At the optB86b-vdW level, LaZrPd2Sb2 in P-3m1, #164 (remark: doubtful: it includes the strain energy of another functional's geometry) shows a formation energy of -0.93 eV per atom.
According to HSE, Mo3WRh8 in Cm, #8 (remark: doubtful: it includes the strain energy of another functional's geometry) has a formation energy of -0.30 eV per atom.